Simulation summary

1. RbLiZrS3 in Cmcm: r2SCAN shifted to the HSE06 gap refractive index n along [100] at λ = 589 nm 2.85, n (E ∥ b, λ = 589 nm) 2.37, index of refraction for c-polarized light (589 nm) 2.72
2. trigonal BaPtTeO6 in P312: r2SCAN shifted to the HSE06 gap ordinary-ray index of refraction at a wavelength of 589 nm 2.10, index of refraction for c-polarized light (589 nm) 1.94
3. triclinic SbCNS3F6 in P-1: r2SCAN+rVV10 shifted to the HSE06 gap real part of the refractive index at 589 nm with the electric field 29° off the a axis 1.09, refractive index at 589 nm for light polarized at 17° to b 1.86, refractive index at 589 nm at 19° to the c axis 2.08
4. monoclinic ordered Cs0.5K0.5SH in Pm: r2SCAN+rVV10 shifted to the HSE06 gap real part of the refractive index at 589 nm with the electric field 31° off the a axis 1.73, refractive index at 589 nm at 20° to the c axis 1.74, n (E ∥ b, λ = 589 nm) 1.74
5. triclinic NaAc(SO4)2 in P-1: r2SCAN shifted to the HSE06 gap refractive index at 589 nm at 26° to the c axis 1.65, refractive index at 589 nm for light polarized at 35° to b 1.66, real part of the refractive index at 589 nm with the electric field 10° off the a axis 1.68
6. orthorhombic NaLa2GaS5 in Cmc2_1: r2SCAN shifted to the HSE06 gap refractive index n along [100] at λ = 589 nm 2.67, n (E ∥ b, λ = 589 nm) 2.60, index of refraction for c-polarized light (589 nm) 2.66
7. CsBe4(BO3)3 in Pnma: r2SCAN shifted to the HSE06 gap refractive index n along [100] at λ = 589 nm 1.61, n (E ∥ b, λ = 589 nm) 1.63, index of refraction for c-polarized light (589 nm) 1.59
8. triclinic C30H22N8O2 in P-1: r2SCAN+rVV10 shifted to the HSE06 gap refractive index at 589 nm for light polarized at 58° to b 1.65, real part of the refractive index at 589 nm with the electric field 31° off the a axis 2.04, refractive index at 589 nm at 35° to the c axis 2.80
9. orthorhombic ditellurium iodide in Pnma: r2SCAN+rVV10 shifted to the HSE06 gap refractive index n along [100] at λ = 589 nm 3.54, n (E ∥ b, λ = 589 nm) 6.38, index of refraction for c-polarized light (589 nm) 5.42
10. monoclinic SrBe6ON4 in C2/c: r2SCAN shifted to the HSE06 gap index of refraction for c-polarized light (589 nm) 2.02, n (E ∥ b, λ = 589 nm) 2.02, refractive index n along [100] at λ = 589 nm 2.06
11. orthorhombic Co3OF5 in Pmn2_1: r2SCAN+U shifted to the HSE06 gap refractive index n along [100] at λ = 589 nm 1.77, n (E ∥ b, λ = 589 nm) 2.01, index of refraction for c-polarized light (589 nm) 2.00
12. monoclinic K2TbTmS4 in P2/m: r2SCAN+rVV10 shifted to the HSE06 gap n(589 nm, E ⊥ ab) 2.17, n (E ∥ b, λ = 589 nm) 2.30, refractive index n along [100] at λ = 589 nm 2.30